At the r2SCAN+SOC level, mobile electrons in Ag2HgGeTeSe3 in Cm (remark: The undoped crystal's own electrons and holes change the coefficient by 10 μV/K or more up to 10¹⁸ per cm³ at 300 K, up to 10¹⁹ at 600 K and up to 10¹⁹ at 900 K, and the second set's often at heavier doping and lower temperature too. Those values hang on the gap, and on giving electrons and holes the same relaxation time. r2SCAN usually makes a gap too narrow. HSE06 gives these bands a gap of 0.35 eV) shows a peak relaxation-time-normalized power factor at 300 K of 3.5 ×10¹⁰ W/(m K² s), a peak relaxation-time-normalized power factor at 600 K of 12 ×10¹⁰ W/(m K² s) and a peak relaxation-time-normalized power factor at 900 K of 24 ×10¹⁰ W/(m K² s).

According to r²SCAN, ZrCoGa in P-62m has a phonon cut-off frequency ν_max of 257 1/cm, a phonon band centre of 174 1/cm, a Debye temperature θD from the average phonon frequency of 333 K, a width of the largest phonon bandgap of 0 1/cm, a zero-point vibrational energy (ZPVE) of 32.3 meV atom⁻¹ and a constant-volume specific heat capacity at 298 K of 0.320 J/(g K).